{"formula": "Au5NiSb", "sg": "P4/mmm", "xc": "PET-OMat-S (machine-learned potential)", "lowest q = 0 optical phonon frequency ν_opt (minus sign if imaginary) [cm^-1]": 40.79}
{"formula": "Cd5S4Se", "sg": "I4/m", "case": "uniaxially strained by +2% along [001], zero transverse strain", "xc": "vdW-DF-C09", "calculated energy band gap [eV]": 0.0}
{"formula": "Cr2Co3Ir3", "sg": "Fmmm", "xc": "PBEsol", "remark": "doubtful", "atomic volume [Å3/atom]": 12}
{"formula": "C8H32B6CrO2", "sg": "P21/c", "case": "P = 6 GPa", "xc": "r²SCAN+rVV10", "remark": "not the ground state; doubtful: the run may have ended in a false, metastable or unconverged electronic or spin state", "electron effective mass [m_0]": 8.86}
{"formula": "Ba2MgCdAs4", "sg": "I-4m2", "xc": "mBEEF", "atomic volume [Å3/atom]": 27}
{"formula": "Sc3AlN4", "sg": "P2/m", "case": "under biaxial strain of -0.75% in the (100) plane", "xc": "PBEsol", "atomic volume [Å3/atom]": 10}
{"formula": "MnRhCoGe", "sg": "F-43m", "xc": "PBEsol", "atomic volume [Å3/atom]": 12}
{"formula": "YScTl2Se4", "sg": "P2/m", "xc": "PBEsol", "hole effective mass mh* harmonically averaged over directions [m_0]": 0.219, "shear modulus (VRH average) [GPa]": 27.37, "modulus of elasticity (Hill average) [GPa]": 68.78, "isotropic Poisson ratio (VRH)": 0.257, "polycrystalline longitudinal sound velocity [km s⁻¹]": 3.519}
{"formula": "Mo2Cr2C3", "sg": "C2/m", "case": "-0.75% [010] uniaxial strain", "xc": "PBEsol", "atomic volume [Å3/atom]": 10}
{"formula": "Ti2Fe2RhNiAl2", "sg": "P-4m2", "xc": "PBEsol", "atomic volume [Å3/atom]": 12}
{"formula": "VAu4", "sg": "C2/m", "case": "sheared by +3.6% between the [010] and [100] axes", "xc": "PBEsol", "mean density of states in a window of roughly ±0.4 eV centred on EF [states/eV per atom]": 0.765, "strain energy [meV per atom]": 4.806, "shearing stress [GPa]": 2.604}
{"formula": "CsZnIrCl6", "sg": "P312", "xc": "HSE06", "remark": "doubtful", "electron effective mass [m_0]": 4.79}
{"formula": "V6CuTeSe", "sg": "P-6", "xc": "r²SCAN+SOC", "heat of formation [eV atom⁻¹]": 0.0}
{"formula": "Hf3ScBi2", "sg": "P-4m2", "xc": "PBEsol", "heat of formation [eV atom⁻¹]": -0.2}
{"formula": "Mo2Co5Rh", "sg": "Amm2", "case": "under biaxial strain of +1% in the (010) plane", "xc": "HSE03", "net spin moment [Bohr magnetons per atom]": 0.8}
{"formula": "Pb2Cd2SeTe3", "sg": "I4/mmm", "xc": "r2SCAN", "atomic volume [Å3/atom]": 30}